DFT results

[transition-state theory on optB88-vdW//r²SCAN+rVV10] amorphous Al₂O₃ with 7.2×10¹⁴ OH/cm², reaction C4H4N* + H2 → pyrrole + H* at a full inhibitor layer of pyrrole (bound by pyrrole + OH* → C4H4N* + H2O; 2.7 per nm²), 1.11 nm² surface unit cell, gas-phase pressure of 10 Pa (remark: r2SCAN+rVV10 missed its lab check on layers' densities and losses; one patch of a glass that a learned potential made; the slab has a lower form): Arrhenius activation energy for desorption of the gaseous product at 250 °C = 0.69 eV, base-10 logarithm of the product desorption rate constant in s⁻¹ at 250 °C = 9.5